Simulation summary

r2SCAN+rVV10 shifted to the HSE06 gap run on TlErMgBr6 (P-31c) finished: refractive index at long wavelengths = 1.89, electronic permittivity = 3.59, refractive index at 589 nm = 1.95, birefringence at long wavelengths = 0.000, birefringence at 589 nm = 0.001, Abbe number = 24
r2SCAN shifted to the HSE06 gap run on CrN4Sr3 (Pmn2_1, no. 31) finished: refractive index at long wavelengths = 2.36, electronic permittivity = 5.59, refractive index at 589 nm = 2.58, birefringence at long wavelengths = 0.091, birefringence at 589 nm = 0.128, onset of direct absorption at 1 per μm = 2.68 eV
r2SCAN shifted to the HSE06 gap run on CaO2 (I4/mmm) finished: refractive index at long wavelengths = 1.77, electronic permittivity = 3.13, refractive index at 589 nm = 1.79, birefringence at long wavelengths = 0.166, birefringence at 589 nm = 0.174, Abbe number = 49; vs experimental value: refractive index 1.895 (tetragonal, at 589 nm)
r2SCAN+U shifted to the HSE06 gap run on CrLaO6Se (P-31c, no. 163) finished: refractive index at long wavelengths = 1.99, electronic permittivity = 3.94, refractive index at 589 nm = 2.03, birefringence at long wavelengths = 0.068, birefringence at 589 nm = 0.083, Abbe number = 32
r2SCAN shifted to the HSE06 gap run on matlockite-type ClGdO finished: refractive index at long wavelengths = 1.96, electronic permittivity = 3.85, refractive index at 589 nm = 1.99, birefringence at long wavelengths = 0.038, birefringence at 589 nm = 0.040, Abbe number = 51
r2SCAN+rVV10 shifted to the HSE06 gap run on Na2SbTe4Y (P2/m, no. 10) finished: refractive index at long wavelengths = 3.22, electronic permittivity = 10.3, refractive index at 589 nm = 4.60, birefringence at long wavelengths = 0.378, birefringence at 589 nm = 1.434, onset of direct absorption at 1 per μm = 1.89 eV
r2SCAN shifted to the HSE06 gap run on Cu2S4SiSr (I222, no. 23) finished: refractive index at long wavelengths = 2.41, electronic permittivity = 5.81, refractive index at 589 nm = 2.56, birefringence at long wavelengths = 0.096, birefringence at 589 nm = 0.088, onset of direct absorption at 1 per μm = 2.80 eV
r2SCAN shifted to the HSE06 gap run on AlF6Na2Rb (P2_1/c, no. 14) finished: refractive index at long wavelengths = 1.37, electronic permittivity = 1.86, refractive index at 589 nm = 1.37, birefringence at long wavelengths = 0.002, birefringence at 589 nm = 0.002, Abbe number = 120
r2SCAN+U shifted to the HSE06 gap run on As2MoO8Tl (P-1, no. 2) finished: refractive index at long wavelengths = 2.07, electronic permittivity = 4.27, refractive index at 589 nm = 2.14, birefringence at long wavelengths = 0.068, birefringence at 589 nm = 0.222, onset of direct absorption at 1 per μm = 1.72 eV
r2SCAN+rVV10 shifted to the HSE06 gap run on SrSb2O4 (C2/m) finished: refractive index at long wavelengths = 2.01, electronic permittivity = 4.04, refractive index at 589 nm = 2.08, birefringence at long wavelengths = 0.125, birefringence at 589 nm = 0.147, Abbe number = 21
r2SCAN+rVV10 shifted to the HSE06 gap run on C10H8B2N4F4 (C2/m, no. 12) finished: refractive index at long wavelengths = 1.96, electronic permittivity = 3.84, refractive index at 589 nm = 2.39, birefringence at long wavelengths = 0.875, birefringence at 589 nm = 1.724, onset of direct absorption at 1 per μm = 2.23 eV
r2SCAN shifted to the HSE06 gap run on BiNa2NdS4 (P2/m, no. 10) finished: refractive index at long wavelengths = 2.54, electronic permittivity = 6.47, refractive index at 589 nm = 2.75, birefringence at long wavelengths = 0.189, birefringence at 589 nm = 0.259, Abbe number = 9.3